Computed values

r2SCAN with the coupling to phonons predicts that Pd6PH2 (#17) has a Sommerfeld constant from r2SCAN with any spin-orbit coupling correction included of 9.44 mJ/(mol K²).

r2SCAN+U predicts that the (20-23) surface of CuRhO2 (P63/mmc) has a surface energy γ of 1.54 J/m^2.

r2SCAN+rVV10 predicts that Be6As2Se3 (#119) has a bulk modulus K of 84 GPa.

r2SCAN meta-GGA predicts that SrLaMn2Sn2 (#99) has a maximum local moment m_max of 4.17 Bohr magnetons, a net magnetization of 0.00 T, an absolute DOS spin polarization at EF of 0.00 % and a min(E_non-FM) − EFM of -102 meV per magnetic atom.

HSE06 hybrid DFT predicts that HfGeO4 (I41/a) has an a-axis lattice thermal conductivity at 300 K (BTE, HSE06) of 13.75 W/(m·K), a lattice contribution to the thermal conductivity along b at 300 K (Boltzmann transport, HSE06 hybrid functional) of 13.75 W/(m·K), a HSE06 κph(300 K) along the crystallographic c axis from the Peierls–Boltzmann equation of 9.59 W/(m·K), a phonon MFP at 50% of cumulative κL at 300 K from the HSE06 Boltzmann transport equation of 55.3 nm, an isotopically pure mean κL at 300 K (HSE06, BTE) of 12.48 W/(m·K) and a relative weight of the four-phonon channel in the scattering of phonons that carry heat, from HSE06-based Boltzmann transport at 300 K of 2.1 %.

r2SCAN meta-GGA gives Ca3NiN (Cmcm) a volumetric mass density of 3.05 g/cc, a decomposition energy ΔEd (compound minus competing phases) of 214 meV per atom, a cohesive energy Ec of 3.51 eV per atom and a DOS at EF of 0.41 per eV per atom.

G0W0@r2SCAN gives 8H-SiC a G0W0 Fermi surface complexity factor for holes of 1.8, a mh* (G0W0, lightest direction) of 1.10 m_e, a maximum directional hole effective mass (G₀W₀) of 1.42 m_e, an assured hole Fermi-surface complexity factor Nv*K* at the G₀W₀ level of 1.8 and an assured valence-band density of states effective mass in the G0W0 approximation of 1.76 m_e.

r2SCAN meta-GGA predicts that ZrCuSiAs-type LaMnAsO has an atomic volume of 19.2 Å³ per atom.

r2SCAN meta-GGA predicts that Ag2Au3In (R32) has an RMS Fermi velocity vF,rms of 11.54 10⁵ m/s, an a-axis plasma frequency of 7.06 eV, a b-axis plasma frequency of 7.06 eV and an ωp (E ∥ c) of 8.17 eV.

r2SCAN+rVV10 with the gap of HSE06, with independent particles gives FeAsSe (P21/c) a film extinction coefficient at 365 nm of 2.22 and a film RI at 365 nm of 4.90.

r2SCAN meta-GGA gives WRuOs (#63) a total magnetic moment per atom of 0.00 μ_B/atom.

AMSET without the carriers' screening of phonons (r2SCAN's bands fitted to HSE06's, with spin-orbit coupling) predicts that MgAs4 (#92) (temperature: 900, bands: hse06, carriers: electrons, doping: 19) has a μe (AMSET, 900 K) of 16 cm²/Vs, a μe (AMSET, 900 K, second-best axis) of 18 cm²/Vs, a fraction of electron scattering due to polar phonons in the pure crystal at 900 K of 95 %, an intrinsic electron–polar-phonon scattering rate at 900 K of 83.0 per ps, a μe (n = 10¹⁹ cm⁻³, 900 K, AMSET) of 13 cm²/Vs and a σ (AMSET, ne = 10¹⁹ cm⁻³, T = 900 K) of 22 S/cm.

r2SCAN+rVV10 predicts that CsRb4SnP3 (#14) has an atomic volume of 33.9 Å³ per atom.

r2SCAN, harmonic predicts that NaN3 (#140) has a r2SCAN frequency of the lowest optical mode at Γ (negative values denote imaginary frequencies) of 126 1/cm, a r2SCAN frequency of the highest-lying Γ phonon before the LO-TO correction of 2128 1/cm, a r2SCAN frequency of the softest cell-doubling mode (imaginary shown as negative) of 85 1/cm, a r²SCAN minimum phonon frequency (negative if imaginary, otherwise set to 0) of 0 1/cm, a phonon cutoff frequency from r2SCAN of 2196 1/cm and an average phonon frequency (r2SCAN) of 516 1/cm.

r2SCAN+rVV10 predicts that BaAl2Sb2O7 (#155) has a bulk modulus K of 64 GPa.

r2SCAN meta-GGA predicts that Hf7SiO16 (F-43m) has a ΔEf of -3.62 eV per atom.